Computed values

crystal, space group, case, method, result, experiment
monoclinic ordered Na0.25Li0.75H2N, No. 5, at 3 GPa, PBE, CBM effective mass 0.53 m_e, -
cubic Al3Mn, No. 221, -, PET-OMat-S (machine-learned potential), formation energy -0.2 eV per atom, Al3Mn (phase not stated): formation enthalpy -15.3 kcal/mol (298 K)